Simulation summary

B2Ir2Pr [Fddd] by r²SCAN -> vibrational free energy at 50 K 52 meV/atom, vibrational free energy at 100 K 49 meV/atom, vibrational free energy at 200 K 33 meV/atom, vibrational free energy at 298 K 9 meV/atom, vibrational free energy at 600 K -103 meV/atom, vibrational free energy at 1000 K -309 meV/atom
CdCu2S2Se2Si [C2] by r²SCAN -> vibrational free energy at 50 K 35 meV/atom, vibrational free energy at 100 K 31 meV/atom, vibrational free energy at 200 K 11 meV/atom, vibrational free energy at 298 K -19 meV/atom, vibrational free energy at 600 K -152 meV/atom, vibrational free energy at 1000 K -388 meV/atom
GeMgO8P2 [C2/m] by r²SCAN -> vibrational free energy at 50 K 97 meV/atom, vibrational free energy at 100 K 96 meV/atom, vibrational free energy at 200 K 91 meV/atom, vibrational free energy at 298 K 80 meV/atom, vibrational free energy at 600 K 17 meV/atom, vibrational free energy at 1000 K -119 meV/atom
AgRbSe4 [P2_12_12_1] by r2SCAN+rVV10 -> vibrational free energy at 50 K 19 meV/atom, vibrational free energy at 100 K 11 meV/atom, vibrational free energy at 200 K -19 meV/atom, vibrational free energy at 298 K -61 meV/atom, vibrational free energy at 600 K -233 meV/atom, vibrational free energy at 1000 K -520 meV/atom
KBi2CuS4 [Cmc21] by r²SCAN -> vibrational free energy at 50 K 25 meV/atom, vibrational free energy at 100 K 19 meV/atom, vibrational free energy at 200 K -6 meV/atom, vibrational free energy at 298 K -42 meV/atom, vibrational free energy at 600 K -196 meV/atom, vibrational free energy at 1000 K -459 meV/atom
fluorite-type Cl2Sr [Fm-3m] by r2SCAN+rVV10 -> vibrational free energy at 50 K 25 meV/atom, vibrational free energy at 100 K 21 meV/atom, vibrational free energy at 200 K -1 meV/atom, vibrational free energy at 298 K -35 meV/atom, vibrational free energy at 600 K -181 meV/atom, vibrational free energy at 1000 K -435 meV/atom
gamma-BH4Na by r²SCAN -> vibrational free energy at 50 K 183 meV/atom, vibrational free energy at 100 K 182 meV/atom, vibrational free energy at 200 K 175 meV/atom, vibrational free energy at 298 K 163 meV/atom, vibrational free energy at 600 K 103 meV/atom, vibrational free energy at 1000 K -15 meV/atom
GdLiO2 [Pnma] by r²SCAN -> vibrational free energy at 50 K 60 meV/atom, vibrational free energy at 100 K 58 meV/atom, vibrational free energy at 200 K 49 meV/atom, vibrational free energy at 298 K 31 meV/atom, vibrational free energy at 600 K -60 meV/atom, vibrational free energy at 1000 K -237 meV/atom